Relaxed structures from a DFT study of S on Ge's site at the 90° Shockley partial in Ge (Fd-3m)

They can include metastable forms and reference structures, such as a clean host or a free molecule. Learned potentials proposed many of the starting structures, and made any amorphous part.

The defect in the dipole's cell (Ge575S), relaxed in r2SCAN:
576
Lattice="19.6782 -19.7375 0.0104 21.9969 19.7375 -0.0297 0 0 16.0607" pbc="T T T"
Ge 20.5 -16.855 0.009
Ge 22.781 -16.016 0.011
Ge 15.721 -13.578 0.006
Ge 22.693 -13.558 0.009
Ge 18.042 -12.743 0.01
Ge 24.971 -12.691 0.007
Ge 11.004 -10.307 0.013
Ge 18.018 -10.275 0.008
Ge 24.948 -10.248 0.006
Ge 20.343 -9.451 0.008
Ge 20.379 -6.989 0.01
Ge 27.273 -6.992 0.004
Ge 15.734 -6.163 0.002
Ge 22.705 -6.16 0.008
Ge 29.579 -6.203 0.031
Ge 8.613 -6.146 0.006
Ge 15.839 -3.692 0.004
Ge 22.818 -3.7 0.011
Ge 3.828 -2.877 0.015
Ge 18.214 -2.881 0.006
Ge 25.15 -2.867 0.008
Ge 18.534 -0.428 0.013
Ge 25.47 -0.42 -0.011
Ge 1.125 0.416 0.018
Ge 20.873 0.417 -0.003
Ge 28.162 2.827 0.008
Ge 35.489 2.797 -0.009
Ge 7.671 2.92 -0.006
Ge 21.155 2.87 0.006
Ge 14.357 3.019 0.017
Ge 30.581 3.563 0.037
Ge 23.501 3.703 0.009
Ge 37.797 3.693 -0.018
Ge 16.661 3.763 0.004
Ge 30.639 6.073 0.015
Ge 16.721 6.199 0.002
Ge 23.61 6.164 0.003
Ge 32.986 6.92 -0.013
Ge 19.026 7.006 -0.002
Ge 25.951 6.976 0.008
Ge 25.982 9.445 -0.002
Ge 19.047 9.454 -0.005
Ge 14.452 10.271 0.002
Ge 21.35 10.283 -0.01
Ge 28.317 10.256 0.004
Ge 14.423 12.71 0.018
Ge 21.314 12.74 -0.018
Ge 28.291 12.736 -0.009
Ge 23.619 13.565 -0.017
Ge 23.521 16.025 -0.022
Ge 29.629 -3.766 0.057
Ge 3.491 -0.413 0.075
Ge 7.949 0.451 0.07
Ge 31.922 -2.982 0.15
Ge 13.928 0.641 0.277
Ge 32.414 -0.643 0.761
Ge 11.607 0.649 1.307
Ge 34.757 -0.625 1.731
Ge 11.042 3.002 1.842
Ge 12.2 -6.085 1.942
Ge 12.237 -3.579 1.875
Ge 39.334 0.414 1.935
Ge 8.714 7.068 1.938
Ge 17.03 -16.857 2.004
Ge 19.328 -16.018 2.015
Ge 19.228 -13.56 2.013
Ge 26.122 -13.526 1.999
Ge 14.497 -12.801 2.014
Ge 21.532 -12.733 2.013
Ge 14.5 -10.303 2.008
Ge 21.501 -10.275 2.012
Ge 28.376 -10.249 1.984
Ge 16.839 -9.466 2.018
Ge 30.691 -9.5 2.004
Ge 9.838 -9.44 2.022
Ge 23.804 -9.439 2.014
Ge 30.689 -7.084 2.015
Ge 16.878 -6.986 2.022
Ge 23.835 -6.987 2.016
Ge 9.845 -6.929 2.01
Ge 19.224 -6.171 2.02
Ge 26.143 -6.167 2.01
Ge 5.035 -3.689 2.028
Ge 19.334 -3.703 2.026
Ge 26.236 -3.714 2.019
Ge 35.226 -3.012 1.994
Ge 21.684 -2.874 2.017
Ge 7.356 -2.827 2.04
Ge 14.683 -2.817 1.989
Ge 21.955 -0.416 2.018
Ge 28.745 -0.436 2.028
Ge 17.499 0.42 2.042
Ge 24.313 0.419 1.991
Ge 4.26 2.887 2.011
Ge 17.72 2.877 2.016
Ge 24.643 2.87 2.018
Ge 34.155 3.521 1.993
Ge 20.041 3.704 2.015
Ge 27.028 3.67 2.028
Ge 6.505 3.769 1.979
Ge 13.272 3.899 1.998
Ge 34.151 6.044 1.991
Ge 27.117 6.144 2.017
Ge 20.146 6.162 2.007
Ge 13.297 6.305 2.008
Ge 29.484 6.921 2.037
Ge 15.607 7.037 2.005
Ge 22.465 6.996 2.008
Ge 29.506 9.425 2.012
Ge 15.609 9.465 2.005
Ge 22.499 9.457 2.002
Ge 17.903 10.279 2
Ge 24.821 10.282 2.003
Ge 17.864 12.722 1.991
Ge 24.795 12.748 1.996
Ge 20.15 13.557 1.988
Ge 27.117 13.578 1.999
Ge 20.048 16.008 1.972
Ge 22.326 16.849 1.979
Ge 21.993 19.31 1.972
Ge 32.977 -6.294 2.084
Ge 32.975 -3.876 2.132
Ge 28.543 -2.905 2.054
Ge 15.182 -0.385 2.087
Ge 4.665 0.435 2.083
Ge 31.689 2.75 2.11
Ge 7.081 -0.355 2.194
Ge 31.032 0.356 2.455
Ge 11.745 -0.357 3.613
Ge 35.802 0.357 3.785
Ge 11.135 -2.766 3.911
Ge 38.196 -0.437 3.911
Ge 9.884 3.854 3.862
Ge 9.87 6.277 3.922
Ge 20.503 -16.851 4.022
Ge 22.784 -16.011 4.027
Ge 15.726 -13.584 4.015
Ge 22.686 -13.56 4.022
Ge 18.046 -12.751 4.02
Ge 24.973 -12.729 4.017
Ge 11.006 -10.304 4.025
Ge 18.021 -10.284 4.02
Ge 24.936 -10.285 4.017
Ge 20.343 -9.461 4.021
Ge 27.229 -9.467 4
Ge 13.335 -9.43 4.007
Ge 20.378 -6.999 4.022
Ge 27.233 -7.04 4.013
Ge 13.353 -6.925 3.985
Ge 29.542 -6.308 4.013
Ge 22.697 -6.166 4.022
Ge 8.684 -6.057 4.029
Ge 15.717 -6.132 4.028
Ge 29.567 -3.903 4.028
Ge 36.345 -3.776 4.02
Ge 22.802 -3.709 4.024
Ge 15.793 -3.65 4.037
Ge 8.671 -3.533 4.022
Ge 3.798 -2.886 4.023
Ge 18.188 -2.865 4.035
Ge 25.122 -2.882 4.022
Ge 3.462 -0.423 4.025
Ge 25.341 -0.424 4.027
Ge 1.129 0.422 3.99
Ge 27.653 0.384 4.022
Ge 35.489 2.823 3.965
Ge 14.293 2.909 3.984
Ge 21.158 2.874 4.026
Ge 7.618 3.017 4.014
Ge 16.608 3.708 4.018
Ge 23.503 3.707 4.022
Ge 37.808 3.686 3.979
Ge 16.699 6.161 4.012
Ge 23.616 6.173 4.016
Ge 32.995 6.924 4.008
Ge 19.009 6.981 4.013
Ge 25.959 6.993 4.018
Ge 12.159 7.067 4.015
Ge 19.037 9.433 4.005
Ge 12.155 9.484 4.021
Ge 25.998 9.469 4.011
Ge 14.472 10.229 4.028
Ge 21.339 10.27 4.008
Ge 28.34 10.293 4.014
Ge 14.461 12.646 4.048
Ge 21.305 12.728 3.998
Ge 28.338 12.791 4.004
Ge 16.725 13.519 4.009
Ge 23.607 13.555 3.999
Ge 23.502 16.013 3.988
Ge 18.909 16.847 3.983
Ge 31.799 -3.014 4.138
Ge 18.498 -0.411 4.098
Ge 14.042 0.446 4.069
Ge 20.864 0.42 4.057
Ge 28.155 2.818 4.059
Ge 30.599 3.583 4.142
Ge 30.64 6.085 4.078
Ge 8.045 0.628 4.299
Ge 31.216 -0.671 4.704
Ge 10.356 0.639 5.343
Ge 28.927 -0.647 5.815
Ge 34.945 -0.451 5.889
Ge 39.355 0.412 5.927
Ge 10.918 2.982 5.872
Ge 17.015 -16.863 6.023
Ge 19.317 -16.028 6.031
Ge 19.221 -13.568 6.032
Ge 26.118 -13.511 6.04
Ge 14.554 -12.741 6.023
Ge 21.526 -12.743 6.032
Ge 14.529 -10.263 6.012
Ge 21.491 -10.286 6.032
Ge 28.383 -10.26 6.002
Ge 23.795 -9.458 6.025
Ge 30.684 -9.466 6.034
Ge 9.838 -9.445 6.035
Ge 16.862 -9.447 6.026
Ge 16.894 -6.978 6.025
Ge 23.817 -7.011 6.03
Ge 30.683 -7.047 6.038
Ge 9.845 -6.939 6.033
Ge 19.236 -6.167 6.029
Ge 26.122 -6.206 6.022
Ge 12.195 -6.092 6.01
Ge 26.182 -3.77 6.03
Ge 5.013 -3.708 6.023
Ge 19.346 -3.705 6.031
Ge 12.225 -3.588 5.987
Ge 28.484 -3.027 6.013
Ge 21.691 -2.873 6.033
Ge 35.178 -2.925 5.996
Ge 7.316 -2.822 6.018
Ge 24.312 0.429 6.05
Ge 4.262 2.899 6.026
Ge 17.705 2.874 6.035
Ge 24.631 2.88 6.037
Ge 13.229 3.742 6.001
Ge 20.035 3.697 6.032
Ge 27.003 3.692 6.04
Ge 34.319 3.668 6.013
Ge 6.513 3.792 6.042
Ge 34.233 6.142 6.008
Ge 13.265 6.188 6.009
Ge 20.141 6.159 6.025
Ge 27.107 6.161 6.032
Ge 8.728 7.045 5.957
Ge 15.577 6.976 6.023
Ge 22.464 6.986 6.025
Ge 15.602 9.411 6.028
Ge 22.496 9.449 6.018
Ge 29.498 9.449 6.031
Ge 17.898 10.244 6.013
Ge 24.817 10.272 6.019
Ge 17.876 12.687 6.002
Ge 24.786 12.738 6.009
Ge 20.153 13.555 6.004
Ge 27.105 13.563 6.008
Ge 20.067 16.013 5.994
Ge 22.345 16.853 5.999
Ge 22.038 19.319 5.973
Ge 32.988 -6.291 6.052
Ge 32.969 -3.875 6.073
Ge 14.641 -2.815 6.072
Ge 6.794 -0.384 6.127
Ge 21.984 -0.42 6.055
Ge 4.486 0.431 6.062
Ge 17.334 0.428 6.114
Ge 31.996 2.803 6.113
Ge 29.464 6.958 6.056
Ge 14.903 -0.347 6.212
Ge 32.673 0.398 6.281
Ge 10.225 -0.389 7.622
Ge 10.852 -2.803 7.917
Ge 27.937 0.351 7.907
Ge 36.044 0.376 7.896
Ge 9.885 3.843 7.913
Ge 20.497 -16.855 8.044
Ge 22.779 -16.018 8.043
Ge 15.735 -13.566 8.038
Ge 22.691 -13.559 8.041
Ge 18.053 -12.737 8.043
Ge 24.97 -12.693 8.039
Ge 11.009 -10.3 8.044
Ge 18.023 -10.269 8.04
Ge 24.946 -10.25 8.036
Ge 13.347 -9.457 8.023
Ge 20.345 -9.449 8.04
Ge 27.248 -9.433 8.01
Ge 13.381 -6.967 8.002
Ge 20.379 -6.987 8.043
Ge 27.271 -6.993 8.027
Ge 15.738 -6.159 8.036
Ge 22.704 -6.161 8.04
Ge 29.581 -6.2 8.043
Ge 8.612 -6.144 8.038
Ge 29.623 -3.759 8.043
Ge 36.339 -3.796 7.978
Ge 8.528 -3.667 8.027
Ge 15.843 -3.688 8.04
Ge 22.809 -3.7 8.044
Ge 3.827 -2.875 8.049
Ge 18.22 -2.878 8.044
Ge 25.139 -2.874 8.035
Ge 25.521 -0.429 7.989
Ge 38.346 -0.435 7.969
Ge 28.206 2.816 8.003
Ge 35.528 2.814 8.016
Ge 7.668 2.92 8.025
Ge 21.157 2.87 8.044
Ge 14.356 3.019 8.05
Ge 23.502 3.7 8.049
Ge 37.827 3.705 8.018
Ge 16.659 3.764 8.039
Ge 30.655 6.074 8.042
Ge 16.72 6.199 8.038
Ge 23.609 6.163 8.038
Ge 9.862 6.265 7.968
Ge 33 6.93 8.015
Ge 12.16 7.042 8.012
Ge 19.024 7.007 8.032
Ge 25.95 6.975 8.042
Ge 25.981 9.445 8.032
Ge 12.156 9.465 8.019
Ge 19.046 9.455 8.029
Ge 14.467 10.231 8.032
Ge 21.349 10.285 8.024
Ge 28.314 10.262 8.038
Ge 14.453 12.654 8.041
Ge 21.314 12.742 8.017
Ge 28.288 12.741 8.023
Ge 16.728 13.506 7.998
Ge 23.617 13.569 8.018
Ge 23.521 16.029 8.014
Ge 18.907 16.836 7.994
Ge 31.942 -3.025 8.099
Ge 3.484 -0.413 8.112
Ge 18.546 -0.426 8.062
Ge 1.114 0.415 8.062
Ge 20.892 0.415 8.059
Ge 7.943 0.45 8.101
Ge 30.629 3.561 8.065
Ge 13.925 0.64 8.31
Ge 32.552 -0.677 8.469
Ge 11.603 0.649 9.337
Ge 34.776 -0.627 9.715
Ge 12.236 -3.579 9.906
Ge 11.04 3.002 9.873
Ge 19.229 -13.56 10.049
Ge 26.122 -13.522 10.032
Ge 14.503 -12.801 10.045
Ge 21.533 -12.731 10.047
Ge 14.503 -10.302 10.04
Ge 21.504 -10.273 10.045
Ge 28.376 -10.242 10.017
Ge 30.685 -9.482 10.038
Ge 23.808 -9.436 10.046
Ge 30.683 -7.059 10.045
Ge 23.841 -6.984 10.047
Ge 9.845 -6.929 10.041
Ge 26.151 -6.164 10.037
Ge 12.2 -6.085 9.973
Ge 26.237 -3.713 10.042
Ge 35.246 -3.01 10.001
Ge 14.682 -2.817 10.022
Ge 28.797 -0.469 10.045
Ge 24.436 0.402 10.048
Ge 39.333 0.413 10.022
Ge 4.26 2.889 10.045
Ge 24.67 2.861 10.043
Ge 34.185 3.518 10.021
Ge 27.057 3.642 10.042
Ge 20.041 3.706 10.049
Ge 6.505 3.772 10.012
Ge 13.269 3.899 10.03
Ge 34.159 6.044 10.017
Ge 27.13 6.126 10.038
Ge 20.144 6.163 10.04
Ge 13.296 6.305 10.042
Ge 15.607 7.035 10.045
Ge 22.464 6.996 10.041
Ge 8.713 7.072 9.971
Ge 29.507 9.425 10.039
Ge 22.498 9.458 10.035
Ge 17.902 10.281 10.034
Ge 24.819 10.283 10.035
Ge 17.864 12.725 10.027
Ge 24.794 12.749 10.029
Ge 20.15 13.559 10.025
Ge 27.115 13.581 10.031
Ge 20.047 16.01 10.013
Ge 22.325 16.85 10.019
Ge 21.994 19.311 10.034
Ge 17.034 -16.859 10.05
Ge 19.33 -16.018 10.053
Ge 16.843 -9.464 10.051
Ge 9.839 -9.441 10.053
Ge 16.882 -6.983 10.056
Ge 32.992 -6.336 10.078
Ge 19.231 -6.168 10.055
Ge 33.019 -3.932 10.067
Ge 5.032 -3.688 10.062
Ge 19.346 -3.7 10.064
Ge 21.703 -2.87 10.06
Ge 28.548 -2.917 10.05
Ge 7.355 -2.826 10.073
Ge 15.18 -0.385 10.12
Ge 22.031 -0.419 10.065
Ge 31.123 0.274 10.11
Ge 4.662 0.436 10.118
Ge 17.495 0.423 10.079
Ge 31.734 2.721 10.133
Ge 17.719 2.88 10.051
Ge 29.49 6.92 10.06
Ge 15.61 9.462 10.05
Ge 7.078 -0.355 10.227
Ge 11.742 -0.357 11.641
Ge 11.132 -2.766 11.941
Ge 35.658 0.311 11.884
Ge 9.884 3.857 11.893
Ge 15.715 -13.597 12.05
Ge 24.982 -12.713 12.05
Ge 24.952 -10.264 12.049
Ge 13.334 -9.434 12.038
Ge 27.246 -9.434 12.032
Ge 27.263 -6.996 12.047
Ge 13.353 -6.927 12.016
Ge 31.877 -3.048 12.034
S 32.064 -0.742 11.954
Ge 38.115 -0.438 11.974
Ge 1.135 0.425 12.04
Ge 35.466 2.791 12.011
Ge 14.292 2.909 12.014
Ge 7.619 3.018 12.045
Ge 23.517 3.701 12.045
Ge 37.788 3.67 12.018
Ge 16.697 6.164 12.05
Ge 23.621 6.168 12.042
Ge 9.871 6.28 11.953
Ge 32.998 6.916 12.036
Ge 19.007 6.984 12.045
Ge 25.966 6.982 12.039
Ge 12.158 7.075 12.045
Ge 19.035 9.436 12.038
Ge 26.001 9.461 12.035
Ge 21.338 10.272 12.041
Ge 28.342 10.291 12.041
Ge 21.303 12.729 12.033
Ge 28.339 12.789 12.033
Ge 16.715 13.529 12.042
Ge 23.606 13.555 12.033
Ge 23.499 16.013 12.025
Ge 18.894 16.855 12.018
Ge 20.508 -16.848 12.06
Ge 22.788 -16.004 12.062
Ge 22.693 -13.551 12.055
Ge 18.039 -12.756 12.054
Ge 11.008 -10.309 12.055
Ge 18.022 -10.287 12.053
Ge 20.346 -9.458 12.053
Ge 20.39 -6.994 12.055
Ge 22.716 -6.156 12.057
Ge 29.571 -6.223 12.051
Ge 8.683 -6.058 12.059
Ge 15.716 -6.133 12.059
Ge 29.581 -3.787 12.069
Ge 36.328 -3.766 12.054
Ge 15.794 -3.65 12.068
Ge 22.84 -3.697 12.063
Ge 8.671 -3.535 12.052
Ge 3.796 -2.886 12.058
Ge 18.191 -2.865 12.066
Ge 25.176 -2.865 12.069
Ge 3.465 -0.422 12.066
Ge 18.509 -0.412 12.123
Ge 25.529 -0.421 12.099
Ge 14.036 0.446 12.098
Ge 20.885 0.416 12.077
Ge 28.184 2.823 12.086
Ge 21.169 2.872 12.052
Ge 30.596 3.573 12.148
Ge 16.605 3.711 12.051
Ge 30.65 6.077 12.09
Ge 12.151 9.494 12.051
Ge 14.464 10.249 12.066
Ge 14.446 12.672 12.089
Ge 27.934 0.363 12.169
Ge 8.048 0.629 12.329
Ge 10.359 0.64 13.373
Ge 10.919 2.983 13.901
Ge 14.512 -10.287 14.043
Ge 28.385 -10.251 14.032
Ge 12.193 -6.094 14.04
Ge 12.223 -3.59 14.016
Ge 35.176 -2.894 14.037
Ge 7.317 -2.823 14.048
Ge 34.595 -0.475 13.969
Ge 39.321 0.405 13.963
Ge 34.246 3.587 14.047
Ge 13.23 3.744 14.029
Ge 34.191 6.087 14.042
Ge 13.265 6.19 14.036
Ge 22.467 6.985 14.05
Ge 8.73 7.052 13.987
Ge 22.498 9.447 14.045
Ge 17.893 10.25 14.045
Ge 24.82 10.267 14.044
Ge 17.866 12.693 14.035
Ge 24.789 12.734 14.036
Ge 20.145 13.557 14.036
Ge 27.108 13.56 14.038
Ge 20.051 16.015 14.027
Ge 22.332 16.853 14.032
Ge 22.018 19.318 14.009
Ge 17.007 -16.868 14.057
Ge 19.312 -16.028 14.064
Ge 19.222 -13.566 14.063
Ge 26.122 -13.506 14.07
Ge 14.522 -12.776 14.055
Ge 21.529 -12.734 14.063
Ge 21.504 -10.273 14.062
Ge 16.85 -9.461 14.056
Ge 30.682 -9.45 14.062
Ge 9.837 -9.45 14.064
Ge 23.811 -9.434 14.056
Ge 16.889 -6.987 14.054
Ge 23.852 -6.977 14.063
Ge 30.673 -7.027 14.073
Ge 9.844 -6.942 14.062
Ge 19.235 -6.172 14.058
Ge 32.955 -6.222 14.08
Ge 26.167 -6.146 14.061
Ge 32.951 -3.781 14.124
Ge 5.015 -3.711 14.054
Ge 19.351 -3.709 14.059
Ge 26.285 -3.692 14.076
Ge 21.702 -2.873 14.061
Ge 28.612 -2.863 14.1
Ge 14.637 -2.816 14.1
Ge 29.271 -0.469 14.144
Ge 22.007 -0.421 14.068
Ge 4.498 0.433 14.093
Ge 17.328 0.427 14.131
Ge 24.35 0.422 14.06
Ge 31.88 2.729 14.132
Ge 4.268 2.901 14.057
Ge 17.707 2.872 14.061
Ge 24.641 2.877 14.062
Ge 20.038 3.697 14.055
Ge 27.011 3.689 14.07
Ge 6.518 3.796 14.072
Ge 20.143 6.159 14.051
Ge 27.109 6.156 14.058
Ge 29.467 6.948 14.075
Ge 15.572 6.989 14.057
Ge 15.593 9.43 14.067
Ge 29.499 9.441 14.055
Ge 6.802 -0.384 14.157
Ge 14.899 -0.348 14.236
Ge 32.059 0.232 14.476
Ge 10.229 -0.389 15.652
Ge 10.853 -2.803 15.946
Ge 35.908 0.353 15.885
Ge 9.888 3.844 15.942
Ge 27.249 -9.431 16.042
Ge 13.378 -6.971 16.03
Ge 36.314 -3.794 16.021
Ge 38.253 -0.44 15.974
Ge 27.855 0.375 15.994
Ge 9.864 6.267 15.996
Ge 12.162 7.043 16.037
Ge 12.156 9.465 16.041
Ge 16.716 13.511 16.031
Ge 18.883 16.838 16.026
Ge 13.341 -9.463 16.053
Ge 8.529 -3.668 16.056
